Zn3HgS4 (P-43m), ordered P-42m structure | PET-OMAD-S (machine-learned potential) | relative energy vs. P-43m ordering: 0.000 meV atom⁻¹
Au3TaSe4 (P-42m) | r²SCAN | relative energy vs. P-43m ordering: 135.4 meV atom⁻¹
ScB3N4 (P-43m), ordered P-42m structure | RPA@r2SCAN (remark: doubtful: a label or description may not fit the structure that was computed) | relative energy vs. P-43m ordering: -0.084 meV atom⁻¹
ZrAu3NaTe4 (Imm2) | Hartree-Fock (remark: doubtful: it includes the strain energy of another functional's geometry) | relative energy vs. P-43m ordering: 83.87 meV atom⁻¹
NbAu3Te4 (P-42m) | GGA-PBEsol | relative energy vs. P-43m ordering: 179.0 meV atom⁻¹
HfAg3NaS4 (Imm2) | TPSSh (remark: doubtful: it includes the strain energy of another functional's geometry) | relative energy vs. P-43m ordering: 41.04 meV atom⁻¹
Hg3ZnS4 (Amm2), Imm2 order | BEEF-vdW (remark: doubtful: it includes the strain energy of another functional's geometry) | relative energy vs. P-43m ordering: 11.75 meV atom⁻¹